Calculated properties

With MACE-MPA-0 (machine-learned potential), we obtain for a neutral O vacancy (site 3 of 5) in KLi4NbO5 in P-1 (44-atom cell, from the pure elements) a formation energy E<sub>f</sub> of 5.60 eV.

Calculations on neutral Ge<sub>i</sub> in Si<sub>2</sub>GeN<sub>4</sub> in P1 (28-atom cell, chemical potentials of the pure elements) with r2SCAN+rVV10 (remark: doubtful: it includes the strain energy of another functional's geometry) yield a formation energy E<sub>f</sub> of 4.86 eV.